{"compound": "ordered Sn0.375Ge0.375Si0.25", "space_group": "#160", "method": "PET-OMat-S (machine-learned potential)", "formation energy per atom [eV/atom]": 0.15}
{"compound": "GaCu2Mn", "space_group": "#225", "system": "relaxed from Fm-3m", "method": "rSCAN", "remark": "doubtful: it includes the strain energy of another functional's geometry", "formation energy per atom [eV/atom]": -0.15}
{"compound": "ordered TiS0.5Se1.5", "space_group": "#11", "method": "MACE-MPA-0 (machine-learned potential)", "remark": "doubtful: it includes the strain energy of another functional's geometry", "formation energy per atom [eV/atom]": -1.05}
{"compound": "ordered PbSe0.5S1.5", "space_group": "#65", "method": "DFT (PBEsol)", "formation energy per atom [eV/atom]": -0.33}